Computed values

With r²SCAN, we obtain for ordered HgSe0.8S0.2 [R3m] a density of 7.78 g/cm³, an energy above competing phases of 15 meV/atom, a cohesive energy of 1.78 eV/atom and a states at Fermi level of 0.01 per eV per atom.